Within GGA-PBE, Ta4CN (space group P-3, trigonal) (remark: doubtful: it includes the strain energy of another functional's geometry) is found to have an E_form of -0.85 eV per atom. Within GGA-PBE, ordered MgSnSe1.5Te1.5 (space group Cm, monoclinic) is found to have an E_form of -0.50 eV per atom. Within WC, niobium phosphide (space group P6_3/mmc, hexagonal) is found to have an E_form of -0.59 eV per atom. CuMnF5 (space group P2_1/c, monoclinic) was studied in PBE+U, where its E_form equals -2.32 eV per atom.